Task: estimate the r2SCAN and r2SCAN+rVV10 result for Al₃InSb₄ (space group P4̄3m).
Answer: highest polar longitudinal frequency 331 cm-1

Q: What does r2SCAN+U and HSE06 give for CaMnSiO4 (space group Pnma)?
A: The highest polar longitudinal frequency is 1027 cm-1.

Task: estimate the r²SCAN result for CaO₆Pb₂U (space group P2₁/c).
Answer: highest polar longitudinal frequency 649 cm-1

Task: estimate the r²SCAN result for N₄SrWZn₂ (space group I4̄2m).
Answer: highest polar longitudinal frequency 838 cm-1

Q: What does r2SCAN and HSE06 give for CrIn₃Mg₂S₈ (space group R3̄m)?
A: The highest polar longitudinal frequency is 396 cm-1.

Q: What does r2SCAN+U and HSE06 give for Ge₂MoO₆ (space group C2/c)?
A: The highest polar longitudinal frequency is 1008 cm-1.

Q: What does r2SCAN and r2SCAN+rVV10 give for beryllium selenide (space group P3̄m1)?
A: The highest polar longitudinal frequency is 570 cm-1.

Q: What does r²SCAN give for AgCNH₂S₂ (space group I4̄2d)?
A: The highest polar longitudinal frequency is 3457 cm-1.

Task: estimate the r2SCAN+U+rVV10 and HSE06 result for cesium chromium trichloride (space group C2/c).
Answer: highest polar longitudinal frequency 332 cm-1

Q: What does r²SCAN give for Ge₃O₈Sn (space group Immm)?
A: The highest polar longitudinal frequency is 815 cm-1.

Task: estimate the r2SCAN and HSE06 result for AlGd₃NiS₇ (space group P6₃).
Answer: highest polar longitudinal frequency 499 cm-1

Task: estimate the r2SCAN and r2SCAN+rVV10 result for antifluorite rubidium sulfide (space group Fm3̄m).
Answer: highest polar longitudinal frequency 212 cm-1